crystal  symmetry  case  functional  A(¹³C) principal value (smallest in magnitude) [MHz]  middle principal component of the carbon-13 HFC tensor (ordered by magnitude) [MHz]  principal ¹³C hyperfine coupling constant of largest magnitude [MHz]  core-polarization contribution to the ¹³C isotropic hyperfine coupling constant [MHz]
4H-SiC  -  Ag-for-Si substitution (Ag$_{\mathrm{Si}}$), 4H polytype, charge -2, spin 1/2, on the hexagonal site of Si, about C1 symmetry, nucleus: C with 3 Si at 1.81 to 1.84 Å and 1 Ag at 2.15 Å, with the most spin  HSE  10.3  10.5  101  -35.0
C  Fd-3m  Be on C's site next to Mg on C's site, charge 0, spin 1, about C3v symmetry, nucleus: C with 4 C at 1.53 to 1.55 Å, 2.38 Å from the atom with the most spin, mean of 3 alike  HSE  9.09  9.24  15.6  -2.05